| compound | system | functional | remark | total energy minus that of 0.5 rock-salt SrO + 0.5 rock-salt BaO [meV per formula unit] |
|---|---|---|---|---|
| (111)-oriented rock-salt SrO/BaO superlattice | 2 and 2 cation planes in turn, stress-free | r2SCAN+rVV10 | not checked against measurements | 45.3 |